Compound	Case	Theory	Shortest bond from adsorbate Ga to surface Pd [Å]
trimethylgallium (TMGa) on clean Pd(111)	coverage 0.95 per nm², reacted: split into GaCH3 (on Pd) and 2 × CH3 (on Pd), 2 Ga-C bonds opened	rev-vdW-DF2	2.42